formula & symmetry & system & theory & result \\
\hline
Li$_5$NCl$_2$ & Immm & - & TASK & electron effective mass m* 0.55 mₑ \\
C$_{16}$H$_{10}$ZnN$_4$S$_4$ & C2 & +2% biaxial strain in the (010) plane, other dimensions held & r²SCAN+D3(BJ)-ATM & directionally averaged hole effective mass (harmonic mean) 4.439 mₑ; strain energy 0.607 meV per atom; average in-plane normal stress (+ tensile, − compressive) 0.394 GPa \\